First-principles data

formula, symmetry, functional, result, lab value
Ca₂Ti₃O₈, #12, PBE0, optical permittivity ε_opt 4.05; lowest optical phonon frequency at Γ 88 cm⁻¹; wavenumber of the highest vibrational mode at the Brillouin zone center with TO–LO splitting 778 cm⁻¹, -
Ga₂Al₂Sb₃As, #5, r²SCANh, optical permittivity ε_opt 11.03; lowest optical phonon frequency at Γ 71 cm⁻¹; wavenumber of the highest vibrational mode at the Brillouin zone center with TO–LO splitting 348 cm⁻¹, -
Ag2Cr3Hf4Si3O24, P1, r²SCAN, "optical permittivity ε_opt 3.84; lowest optic-mode frequency ω_opt,min 32 cm⁻¹; wavenumber of the highest vibrational mode at the Brillouin zone center with TO–LO splitting 1115 cm⁻¹; max. principal BEC of Hf 7.70 e; greatest of the three principal refractive indices 2.00", -
LaO(O₃), #31, "HSE06, on the structure from r²SCAN+rVV10", optical permittivity ε_opt 3.51, -
Ba8Sr2Mg2Ga2OsTa2W3O30, Immm, r²SCAN+U, "optical permittivity ε_opt 6.43; lowest optic-mode frequency ω_opt,min 62 cm⁻¹; wavenumber of the highest vibrational mode at the Brillouin zone center with TO–LO splitting 821 cm⁻¹; max. principal BEC of W 17.24 e; greatest of the three principal refractive indices 3.00", -
Al₂O₃, #12, r²SCAN, optical permittivity ε_opt 2.92; lowest optical phonon frequency at Γ 90 cm⁻¹; wavenumber of the highest vibrational mode at the Brillouin zone center with TO–LO splitting 985 cm⁻¹, Al2O3 (phase not stated): electronic permittivity = 3.1 (from n squared)
BaC₂O₅, #15, HSE06, optical permittivity ε_opt 2.13; lowest optical phonon frequency at Γ 57 cm⁻¹; wavenumber of the highest vibrational mode at the Brillouin zone center with TO–LO splitting 1793 cm⁻¹, -
Rb2NaSbSeS3, Cm, r²SCAN, optical permittivity ε_opt 3.98, -
Li₂TiS₃, #70, r²SCAN, optical permittivity ε_opt 9.10; lowest optical phonon frequency at Γ -64 cm⁻¹; wavenumber of the highest vibrational mode at the Brillouin zone center with TO–LO splitting 410 cm⁻¹, -
IrB, #216, HSEsol, optical permittivity ε_opt 42.25; lowest optical phonon frequency at Γ 639 cm⁻¹; wavenumber of the highest vibrational mode at the Brillouin zone center with TO–LO splitting 679 cm⁻¹, -
Hf₂(CN₂)F₆, #65, r²SCANh, optical permittivity ε_opt 2.46; lowest optical phonon frequency at Γ 29 cm⁻¹; wavenumber of the highest vibrational mode at the Brillouin zone center with TO–LO splitting 2357 cm⁻¹, -
BiSbOSe₂, #12, HSE06+D3, optical permittivity ε_opt 10.61; lowest optical phonon frequency at Γ 42 cm⁻¹; wavenumber of the highest vibrational mode at the Brillouin zone center with TO–LO splitting 641 cm⁻¹; in-plane birefringence 0.397, -
LaGeTaO6, P312, r²SCAN, optical permittivity ε_opt 4.05; lowest optical phonon frequency at Γ 93 cm⁻¹; wavenumber of the highest vibrational mode at the Brillouin zone center with TO–LO splitting 762 cm⁻¹; frequency of the softest polar mode 93 cm⁻¹; zero-frequency birefringence 0.12, -
Bi₁₄O₂₀(SO₄), #8, HSE06, optical permittivity ε_opt 4.53; lowest optical phonon frequency at Γ -18 cm⁻¹; wavenumber of the highest vibrational mode at the Brillouin zone center with TO–LO splitting 1148 cm⁻¹, -
LiAlTiO4, Imma, r²SCANh, optical permittivity ε_opt 3.75; lowest optical phonon frequency at Γ -21 cm⁻¹; wavenumber of the highest vibrational mode at the Brillouin zone center with TO–LO splitting 817 cm⁻¹, -
TiPoO₄, #15, r²SCANh, optical permittivity ε_opt 6.72; lowest optical phonon frequency at Γ 73 cm⁻¹; wavenumber of the highest vibrational mode at the Brillouin zone center with TO–LO splitting 752 cm⁻¹, -
SnBrF, #19, r²SCAN, optical permittivity ε_opt 4.02; lowest optical phonon frequency at Γ 22 cm⁻¹; wavenumber of the highest vibrational mode at the Brillouin zone center with TO–LO splitting 393 cm⁻¹; average frequency ω_avg of the polar lattice vibrations 65 cm⁻¹, -
Na₃Li₃Fe₃(PO₄)₄, #199, "HSE06, on the structure from r²SCAN+U", optical permittivity ε_opt 2.54, -
Zn₂Si₅O₁₂, #19, r²SCAN, optical permittivity ε_opt 2.47; lowest optical phonon frequency at Γ 30 cm⁻¹; wavenumber of the highest vibrational mode at the Brillouin zone center with TO–LO splitting 1231 cm⁻¹, -
Hf7TiO16, P-4m2, r²SCAN, optical permittivity ε_opt 4.92; lowest optical phonon frequency at Γ 68 cm⁻¹; wavenumber of the highest vibrational mode at the Brillouin zone center with TO–LO splitting 757 cm⁻¹; average frequency ω_avg of the polar lattice vibrations 165 cm⁻¹, -
Bi3As5O12, P1, r²SCAN, optical permittivity ε_opt 4.59, -
MgCd3Te4, Amm2, HSEsol, optical permittivity ε_opt 6.54; lowest optical phonon frequency at Γ 30 cm⁻¹; wavenumber of the highest vibrational mode at the Brillouin zone center with TO–LO splitting 267 cm⁻¹, -
KHI₂, #140, r²SCANh, optical permittivity ε_opt 3.28; lowest optical phonon frequency at Γ 29 cm⁻¹; wavenumber of the highest vibrational mode at the Brillouin zone center with TO–LO splitting 1065 cm⁻¹, -
Al6O3(PO4)4, C2, r²SCAN, optical permittivity ε_opt 2.35; lowest optical phonon frequency at Γ 43 cm⁻¹; wavenumber of the highest vibrational mode at the Brillouin zone center with TO–LO splitting 1241 cm⁻¹, -
Si₁₇C₁₈, #8, r²SCAN, optical permittivity ε_opt 6.65; lowest optical phonon frequency at Γ 130 cm⁻¹; wavenumber of the highest vibrational mode at the Brillouin zone center with TO–LO splitting 981 cm⁻¹; average frequency ω_avg of the polar lattice vibrations 806 cm⁻¹, -
Fe₄B₆O₁₃, #9, "HSE06, on the structure from r²SCAN+U", optical permittivity ε_opt 2.91, -
Na₂Si₂O₅, #14, r²SCAN, "optical permittivity ε_opt 2.26; lowest optic-mode frequency ω_opt,min 44 cm⁻¹; wavenumber of the highest vibrational mode at the Brillouin zone center with TO–LO splitting 1173 cm⁻¹; 1/ε∞ − 1/ε_0 0.242", -
CaTa₂O₆, #31, r²SCANh, optical permittivity ε_opt 4.57; lowest optical phonon frequency at Γ 63 cm⁻¹; wavenumber of the highest vibrational mode at the Brillouin zone center with TO–LO splitting 961 cm⁻¹, -
WS₂, #194, HSE06+D3, optical permittivity ε_opt 10.87; lowest optical phonon frequency at Γ 35 cm⁻¹; wavenumber of the highest vibrational mode at the Brillouin zone center with TO–LO splitting 471 cm⁻¹, "WS2 (3R, R3m): electronic permittivity = 6.8 (along c, from reflectance at 0.83 um, at liquid-nitrogen temperature)"
diaspore (AlO(OH)), #62, r²SCAN, optical permittivity ε_opt 2.92; lowest optical phonon frequency at Γ 159 cm⁻¹; wavenumber of the highest vibrational mode at the Brillouin zone center with TO–LO splitting 3281 cm⁻¹; average frequency ω_avg of the polar lattice vibrations 459 cm⁻¹, -
CdSe, Fm-3m, r²SCANh, optical permittivity ε_opt 9.01; lowest optical phonon frequency at Γ 90 cm⁻¹; wavenumber of the highest vibrational mode at the Brillouin zone center with TO–LO splitting 182 cm⁻¹, "CdSe (wurtzite, P63mc): electronic permittivity = 6.1 (averaged)"
Na₃TaSeS₃, #161, r²SCAN, optical permittivity ε_opt 4.51, -